formula & space group & method & result \\
\hline
Sc$_{3}$Mg$_{2}$ & P4/mmm & DFT-r2SCAN & elastic stiffness constant C$_{11}$ 72.5 GPa; elastic stiffness constant C$_{12}$ 36.2 GPa; elastic stiffness constant C$_{13}$ 49.6 GPa; elastic stiffness constant C$_{33}$ 60.1 GPa; elastic stiffness constant C$_{44}$ 59.2 GPa; elastic stiffness constant C$_{66}$ 51.8 GPa \\
Ta$_{2}$Nb$_{2}$C$_{3}$ & C2/m & DFT-r2SCAN & elastic stiffness constant C$_{11}$ 456 GPa; elastic stiffness constant C$_{12}$ 187 GPa; elastic stiffness constant C$_{13}$ 170 GPa; elastic stiffness constant C$_{22}$ 476 GPa; elastic stiffness constant C$_{23}$ 129 GPa; elastic stiffness constant C$_{33}$ 503 GPa \\
BaCaZnSb$_{2}$ & Cmc2$_{1}$ & r2SCAN+rVV10 & elastic stiffness constant C$_{44}$ 16.7 GPa; elastic stiffness constant C$_{55}$ 27.9 GPa; elastic stiffness constant C$_{66}$ 41.8 GPa \\
BaAgAuGeSe$_{4}$ & C2 & r2SCAN+rVV10 & elastic stiffness constant C$_{44}$ 11.6 GPa; elastic stiffness constant C$_{55}$ 13.7 GPa; elastic stiffness constant C$_{66}$ 11.3 GPa; elastic stiffness constant C$_{15}$ -15.1 GPa; elastic stiffness constant C$_{25}$ -0.4 GPa; elastic stiffness constant C$_{35}$ -10.9 GPa \\